DFT results

Task: estimate the r2SCAN+rVV10 result for a substrate-free Hf₀.₅Zr₀.₅O₂ film with a thickness of 4 cation layers, cut parallel to the (111) plane of the polar Pca21 crystal (polarization along c, alternating Hf and Zr planes, 1 F⁻ adsorbed on the positive surface and as many O replaced by F on the negative surface per 45 Å² cell) (remark: not checked against measurements).
Answer: mean cation q_Bader (cation layer 1 from the +P face) 2.66 e, mean cation q_Bader (cation layer 2 from the +P face) 2.67 e, mean cation q_Bader (cation layer 3 from the +P face) 2.68 e and mean cation q_Bader (cation layer 4 from the +P face) 2.66 e

Q: What does r2SCAN+rVV10 give for an m-ZrO₂ (010) slab in vacuum (P21/c, 6 cation layers) (surface excess of 1 O per 27 Å² on each side, as peroxo species) (remark: not checked against measurements)?
A: The mean cation q_Bader (cation layer 1 from the surface, two-face average) is 2.63 e, the mean cation q_Bader (cation layer 2 from the surface, two-face average) is 2.67 e and the mean cation q_Bader (cation layer 3 from the surface, two-face average) is 2.67 e.

Task: estimate the r2SCAN+rVV10 result for an m-HfO₂ (010) slab in vacuum (P21/c, 6 cation layers) (under -1.5% biaxial strain, clean surfaces) (remark: not checked against measurements).
Answer: mean cation q_Bader (cation layer 1 from the surface, two-face average) 2.60 e, mean cation q_Bader (cation layer 2 from the surface, two-face average) 2.63 e and mean cation q_Bader (cation layer 3 from the surface, two-face average) 2.64 e